DFT results

r2SCAN+rVV10 gives a surface Ru atom (bonded to 6 Al and 4 Ru, and to Ti of the adsorbate; 0.1 Å below the adsorbate-free surface's top heavy atom) beside reacted TiCl4 (split into Cl3Ti (on Al and Ru) and Cl (on Al and Ru)) on RuAl(110) (clean surface) (areal coverage of 1.00 per square nanometer) (remark: other products may be lower) a d_min(Ru–Al) of 2.58 Å, a maximum Ru–Al bond length of 2.63 Å, a d_min(Ru–Ru) of 2.88 Å, a largest bond length d(Ru–Ru) of 2.95 Å and a bond length between surface Ru and adsorbate Ti of 2.14 Å.